When RhCp(CO)2 adsorbed on Rh(211) precovered with 7.3 CO per nm² (1.78 nm² surface supercell) is calculated with r²SCAN+rVV10//rev-vdW-DF2 (remark: the same calculation in rev-vdW-DF2 missed its lab check on clean surfaces; a bond is so stretched that an adsorbate may be little more than its pieces; it may split as it lands; the slab's lower magnetic state isn't used), the adsorption energy penalty vs. the clean surface (positive = weaker binding) is 1.27 eV.
We ran RPBE//rev-vdW-DF2 on SiH4 adsorbed on Si-terminated TaSi2(10-12) precovered with 15.7 F per nm² (1.53 nm² cell) (remark: the same calculation in rev-vdW-DF2 missed its lab check on clean surfaces; the surface itself rearranges; the layer rearranges into a lower form than its reference; an adsorbed state may be short-lived; it may split as it lands; the layer has a lower arrangement that the search missed; the search may have missed a lower arrangement of the layer; may include a further rebuilding of the surface; the clean surface was searched harder than the layer; it binds differently on the clean surface) and found that its adsorption energy penalty vs. the clean surface (positive = weaker binding) is 0.38 eV.
We ran optB88-vdW//rev-vdW-DF2 on atomic H adsorbed on Co/Si-terminated CoSi(100) precovered with 10.2 H per nm² (1.56 nm² cell) (remark: the same calculation in rev-vdW-DF2 missed its lab check on clean surfaces; the clean surface's cell may differ in width) and found that its adsorption energy penalty vs. the clean surface (positive = weaker binding) is 0.24 eV.
When CH3CHOH adsorbate on Ru(0001) with a preadsorbed chd density of 1.9 nm⁻² (1.59 nm² cell, chd: 1,3-cyclohexadiene) is calculated with optB88-vdW//rev-vdW-DF2 (remark: the same calculation in rev-vdW-DF2 missed its lab check on clean surfaces; the clean surface's cell may differ in width), the adsorption energy penalty vs. the clean surface (positive = weaker binding) is -0.01 eV.
When SiH3SiH2 adsorbed on Mo(110) precovered with 2.3 acac per nm² (1.75 nm² cell, acac: acetylacetonate) is calculated with rev-vdW-DF2 (remark: this method missed its lab check on clean surfaces; an adsorbed state may be short-lived; the layer has a lower arrangement that the search missed; the clean surface's cell may differ in width), the adsorption energy penalty vs. the clean surface (positive = weaker binding) is 0.20 eV.
When SiH3CH3 on Cl-precovered (7.2 Cl/nm²) Ru/Si-terminated CsCl-type RuSi(110) (0.97 nm² surface supercell) is calculated with optB88-vdW//rev-vdW-DF2 (remark: the same calculation in rev-vdW-DF2 missed its lab check on clean surfaces; the layer rearranges into a higher form than its reference, and a lower one may exist; it may split as it lands), the adsorption energy penalty vs. the clean surface (positive = weaker binding) is 0.58 eV.
When Ir(C2H4)2Cp adsorbed on Ir(111) precovered with 1.9 (Cp) per nm² (1.61 nm² cell) is calculated with optB88-vdW//rev-vdW-DF2 (remark: the same calculation in rev-vdW-DF2 missed its lab check on clean surfaces; the layer has a lower arrangement that the search missed; it binds differently on the clean surface), the adsorption energy penalty vs. the clean surface (positive = weaker binding) is -0.10 eV.
We ran optB88-vdW//rev-vdW-DF2 on SiHCl2 on the Si-terminated CoSi2(111) surface bearing 0.7 1,4-diisopropyl-1,4-diazabutadiene ligands per nm² (1.49 nm² cell, iPr-dad: 1,4-diisopropyl-1,4-diazabutadiene) (remark: the same calculation in rev-vdW-DF2 missed its lab check on clean surfaces; the clean surface's cell may differ in width) and found that its adsorption energy penalty vs. the clean surface (positive = weaker binding) is -0.26 eV.
When Ti(N(CH3)2)3Cp adsorbed on Si-terminated C54-TiSi2(111) precovered with 3.3 N(CH3)2 per nm² (1.82 nm² surface supercell) is calculated with rev-vdW-DF2 (remark: this method missed its lab check on clean surfaces; it binds differently on the clean surface), the adsorption energy penalty vs. the clean surface (positive = weaker binding) is 0.54 eV.
When NbI5 on Si-terminated NbSi2(10-12) with 13.7 preadsorbed Si atoms per nm² (1.53 nm² surface supercell) is calculated with RPBE//rev-vdW-DF2 (remark: the same calculation in rev-vdW-DF2 missed its lab check on clean surfaces; the surface itself rearranges; an adsorbed state may be short-lived; it may split as it lands; the layer has a lower arrangement that the search missed), the adsorption energy penalty vs. the clean surface (positive = weaker binding) is 0.71 eV.